{"formula": "BN", "sg": "F-43m, no. 216", "case": "point defect K_B", "xc": "r2SCAN", "remark": "this charge state isn't settled", "distance from the K atom to its nearest neighbour, N (charge 0) [Å]": 1.81, "displacement of the K atom from the lattice site (charge 0) [Å]": 0.51}